Simulation summary

* CClN (Pmmn), at 1.5 GPa: DD-r2SCANH theoretical minimum direct band gap 9.595 eV
* RbGdTe2 (R-3m): LDA+U+SOC directionally averaged hole effective mass (harmonic mean) 0.239 mₑ, maximum local spin moment 6.850 μ_B, maximum absolute site-resolved orbital moment m_orb 0.012 μ_B
* NiAs-type AlAs (P63/mmc), +2% [0001] uniaxial strain, lateral dimensions fixed: r²SCAN avg. NN distance r_NN 2.642 Å, shortest center-to-vertex distance in the Al coordination polyhedron 2.642 Å, maximum first-shell Al–neighbour separation r_max 2.642 Å
* Sr3Al2In4 (C2/m): HSEsol near-Fermi-level density of states (DOS, window half-width ≈ 0.2 eV) 0.300 states/eV per atom
* Cs2FeF6 (P-3m1), spins alternating (10-11) planes: GGA-PBEsol average volume per atom 18 Å^3/atom
* FeMnCo2Ni8 (P-31m): GGA-PBEsol near-Fermi-level density of states (DOS, window half-width ≈ 0.4 eV) 1.223 states/eV per atom, spin polarization near E_F -36.36 %, maximum local spin moment 2.735 μ_B
* Li3CrO3H3 (R3), at the lattice parameters of Li3MoO3H3: HSE theoretical minimum direct band gap 3.240 eV, directionally averaged hole effective mass (harmonic mean) 3.300 mₑ
* RhBiS (P213), at 3 GPa: HSE theoretical minimum direct band gap 1.306 eV